[r2SCAN+rVV10] monoclinic Au3RuP3 (space group P2_1, monoclinic): volume = 16 A^3/atom
[r2SCAN+rVV10] trigonal Mg3Y2P4 (space group P3m1, trigonal): volume = 21 A^3/atom
[r2SCAN+rVV10] rhombohedral Cd17Br32 (space group R-3, rhombohedral): volume = 27 A^3/atom
[r2SCAN+rVV10] tetragonal AlBi2O5 (space group P4/mmm, tetragonal): volume = 13 A^3/atom
[DFT (r2SCAN)] orthorhombic Pd5CoSb3 (space group Amm2, orthorhombic): volume = 17 A^3/atom
[DFT (r2SCAN)] cubic ZnOs4Zr3 (space group Im-3m, cubic): volume = 17 A^3/atom
[DFT (r2SCAN)] tetragonal PdFe5 (space group P4/mmm, tetragonal): volume = 12 A^3/atom
[DFT (r2SCAN)] Li7O3 (space group P2/m): volume = 10 A^3/atom
[DFT (r2SCAN)] cubic GaFe4V3 (space group Im-3m, cubic): volume = 13 A^3/atom
[r2SCAN+rVV10] triclinic BiGeS4 (space group P-1, triclinic): volume = 25 A^3/atom
[r2SCAN+rVV10] triclinic WPtCl6 (space group P-1, triclinic): volume = 23 A^3/atom
[r2SCAN+rVV10] orthorhombic CmTeI (space group Pmmn, orthorhombic): volume = 40 A^3/atom